Crystal	Symmetry	Functional	Remark	Result
La3NiGa	#12	r2SCAN	-	elastic constant C11 81.4 GPa; elastic constant C12 29.2 GPa; elastic constant C13 43.6 GPa; elastic constant C22 92.9 GPa; elastic constant C23 33.0 GPa; elastic constant C33 47.0 GPa
La2RhPtZn4	#38	r2SCAN	-	resistivity–mean free path product along the worst axis 24.6 ×10⁻¹⁶ Ω m²
SrCo6O11	#194	r2SCAN+U	-	modulus of rigidity (G) 109 GPa; Young modulus 276 GPa; Poisson coefficient 0.27; theoretical density 5.94 g/cc; modulus of hydrostatic compression 194 GPa; elastic anisotropy (universal index) 0.08
TiNbV	P4/nmm	r2SCAN	-	Ti 3d partial density of states at the Fermi level per eV per Ti atom 1.01; Nb 4d partial density of states at the Fermi level per eV per Nb atom 1.03; V 3d partial density of states at the Fermi level per eV per V atom 0.51
CsAlSnF6	#8	r2SCAN	-	E_form -3.2 eV/atom
Sc3Zr2Al	#65	r2SCAN	-	Curie temperature TC 135 K; magnetic ordering temperature in the mean-field approximation 173 K; Curie–Weiss temperature 173 K; magnon bandwidth 205 meV
FePdPt4P	#123	r2SCAN	metallic, and in good metals electrons carry most of the heat	bulk-to-shear modulus ratio 2.95; longitudinal speed of sound 4.64 km/s; transverse elastic wave velocity vt 2.24 km/s; average speed of sound 2.52 km/s; Debye temperature 305 K; minimum phonon thermal conductivity 0.84 W m-1 K-1
NaYTe2	#166	r2SCAN+SOC	-	spin-orbit split-off energy 0.90 eV; valence-band spin splitting 0.00 meV; spin-splitting coefficient αVB 0.00 eV Å; energy separation of the spin-split conduction bands 0.00 meV; spin-splitting parameter α of the conduction band 0.00 eV Å
Mg3RuIr2Sn3	#189	r2SCAN	-	mean Bader atomic volume of magnesium 5.7 Å³; mean Bader atomic volume of ruthenium 22.0 Å³; mean Bader atomic volume of iridium 28.8 Å³; mean Bader atomic volume of tin 21.2 Å³
C8H4N2	#14	r2SCAN+rVV10	-	average QTAIM charge of C 0.26 e; average QTAIM charge of H 0.12 e; average QTAIM charge of N -1.28 e
YAgAs2	#139	r2SCAN	-	mean imaginary part of the interband dielectric function from 800 to 2500 nm 11
CsCeZnS3	#63	r2SCAN+rVV10	-	5p-projected electron count per Cs site in the occupied bands 6.0; occupied Cs 5p band centre relative to the VBM -9.30 eV; 5d-projected electron count per Ce site in the occupied bands 1.8; 4f-projected electron count per Ce site in the occupied bands 1.3; occupied Ce 4f band centre relative to the VBM -0.35 eV; 3d-projected electron count per Zn site in the occupied bands 10
CsCO2N6	#14	r2SCAN	-	5p-projected electron count per Cs site in the occupied bands 6.0; occupied Cs 5p band centre relative to the VBM -5.88 eV; 2p-projected electron count per C site in the occupied bands 2.2; occupied C 2p band centre relative to the VBM -6.16 eV; 2p-projected electron count per O site in the occupied bands 4.5; occupied O 2p band centre relative to the VBM -2.72 eV
K3AcU2Te6	#12	r2SCAN+rVV10	-	electron effective mass me* along the b direction 0.37 m_e; electron effective mass in a direction tilted 3 degrees from the a axis 0.39 m_e; electron effective mass me* at 3° from the (001) normal 0.66 m_e
CoFeSb4O12	#65	r2SCAN+U	-	modulus of rigidity (G) 98.5 GPa; Young modulus 253 GPa; Poisson coefficient 0.29; theoretical density 6.43 g/cc; modulus of hydrostatic compression 195 GPa; elastic anisotropy (universal index) 1.2
La2CF	#160	r2SCAN	-	resistivity–mean free path product along the worst axis 96.6 ×10⁻¹⁶ Ω m²